Computed values

| formula | symmetry | case | measured | method | remark | effective mass of electrons [m₀] |
|---|---|---|---|---|---|---|
| Mg2SeS | P-4m2, no. 115 | - | - | DFT-HSE06 | - | 0.25 |
| C10H12O8 | P-1 | at 3 GPa | - | r2SCAN+D3(BJ) | doubtful | 3.97 |
| PbZn4S5 | I-4m2, no. 119 | - | - | DFT-PBEsol | - | 0.75 |
| C3H2F6O4S2 | P2_1, no. 4 | - | - | HSE06+D3 | doubtful | 3.08 |
| LiAgScAlS4 | I-4 | - | - | MGGAC | - | 1.02 |
| Na2CdBr4 | Cmmm, no. 65 | -2.25% uniaxial strain along [001], other dimensions held | - | rSCAN | - | 0.38 |
| BaCaNH | P6_3mc, no. 186 | - | - | TM | - | 2.54 |
| C10H10F6ClN2P | C2/m, no. 12 | +3% shear strain between [100] and [010] | - | rVV10 | doubtful | 3.75 |
| BaSnZr2O6 | Amm2, no. 38 | - | - | DFT-PBEsol | - | 0.68 |
| 2H-tungsten(IV) selenide | P6_3/mmc, no. 194 | +3.38% shear strain between [1-100] and [11-20] | - | rev-vdW-DF2 | doubtful | 0.49 |
| CuCPS | R3m | - | - | mBEEF | - | 0.84 |
| Mg3Zn3S2Se4 | P3m1, no. 156 | at 1 GPa | - | WC | - | 0.16 |
| Cs4Pb4I3Cl9 | Pm, no. 6 | +3% biaxial strain in the (100) plane | - | DFT-r2SCAN | - | 0.87 |
| SnGe3O8 | C2/m, no. 12 | -1% uniaxial strain along [100] | - | DFT-r2SCAN | - | 0.24 |
| SrPdBi2O6 | R3, no. 146 | - | - | DFT (LDA) | - | 1.01 |
| CuZnGaSe3 | Cc | - | - | BEEF-vdW | - | 0.06 |
| NiAs-type BaO | P63/mmc | -3% biaxial strain in the (10-10) plane | unstrained BaO (phase not stated): electron mass = 0.59 m_e (600 K, Hall mobility) | DFT-HSE06 | - | 0.56 |
| Sr2CuInO3S | P4/nmm, no. 129 | - | - | DFT-r2SCAN | - | 0.26 |
| AuGaGeSe4 | I-4, no. 82 | - | - | vdW-DF-C09 | - | 0.07 |
| InGaAl8As4P6 | Pm, no. 6 | -1.5% biaxial strain in the (001) plane | - | WC | doubtful | 0.32 |
| C6H4ClNO2 | P-1, no. 2 | at 4.5 GPa | - | r2SCAN+D3(BJ) | - | 1.06 |
| Mg3Sn2ZnO6 | P4mm | at 1.5 GPa | - | r2SCAN+D3(BJ) | - | 0.32 |
| LiAuAl2Se4 | I-42m, no. 121 | - | - | DFT-r2SCAN | - | 0.22 |
| Rb2CdTiO4 | I-4 | - | - | r2SCAN+D3(BJ) | - | 0.64 |